{"compound": "interstitial H near the interface of pseudomorphic Al0.25Ga0.75N on GaN(0001)", "system": "2.5 Å into the GaN from interface 2, the N face, (000-1), of GaN against Al0.25Ga0.75N, bonded to 1 N at charge +1, bonded to 3 Ga at charge -1", "method": "HISS", "remark": "one site in one model; the same calculation in HSE06 missed its lab check", "+1/-1 trap level above the GaN valence band edge [eV]": 3.34}
{"compound": "an O vacancy near the interface of SiO2 on the polar faces of GaN", "system": "3.6 Å into the amorphous SiO2 from interface 1, the Ga face, (0001), of GaN against SiO2, at a site bonded to 2 Si", "method": "HISS", "remark": "one site in one model; a metastable level in HSE06; a nearby site is lower; a lower state of another sort isn't counted; the same calculation in HSE06 missed its lab check", "+1/0 trap level above the GaN valence band edge [eV]": 2.92}
{"compound": "interstitial H near the interface of Si3N4 on the polar faces of GaN", "system": "5.4 Å into the GaN from interface 2, the N face, (000-1), of GaN against Si3N4, bonded to 1 Ga + 1 N at charge +1, bonded to 3 Ga at charge -1", "method": "TASK", "remark": "one site in one model; the same calculation in HSE06 missed its lab check", "+1/-1 trap level above the GaN valence band edge [eV]": 2.27}
{"compound": "Ga vacancy near the interface of Al2O3 on GaN(0001)", "system": "6.1 Å into the GaN from interface 1, the Ga face, (0001), of GaN against Al2O3, at a site bonded to 4 N", "method": "r2SCAN", "remark": "one site in one model; a metastable level in HSE06; the defect moves or rebonds away from this site; not converged with the cell's size; the same calculation in HSE06 missed its lab check", "+3/0 trap level above the GaN valence band edge [eV]": 0.26}
{"compound": "Ga dangling bond (backed by three N) with Ge in place of the Ga near the interface of Al2SiO5 on GaN(0001)", "system": "0.8 Å into the GaN from interface 1, the Ga face, (0001), of GaN against Al2SiO5", "method": "TASK", "remark": "one site in one model; the same calculation in HSE06 missed its lab check", "+2/+1 trap level above the GaN valence band edge [eV]": 0.63, "+1/0 trap level above the GaN valence band edge [eV]": 1.30}
{"compound": "V_N near the Al0.5Ga0.5N/GaN(0001) interface, with the Al0.5Ga0.5N pseudomorphic", "system": "1.0 Å into the Al0.5Ga0.5N from interface 1, the Ga face, (0001), of GaN against Al0.5Ga0.5N, at a site bonded to 1 Al + 3 Ga", "method": "HISS", "remark": "one site in one model; a metastable level in HSE06; the same calculation in HSE06 missed its lab check", "+3/+2 trap level above the GaN valence band edge [eV]": 0.93, "+2/+1 trap level above the GaN valence band edge [eV]": 0.89}